Computed values

At the DD-PBE0 on r²SCAN+rVV10 geometries level, rutile TiO2 with 2 Al for Ti and 1 O vacancy in 16 formula units (lowest arrangement found, (110) film at +1% biaxial strain, space group Cm) (remark: not checked against measurements; the rutile cell can't hold a distortion that may lower it; for one orientation of the dopants) shows a calculated band gap of 3.33 eV.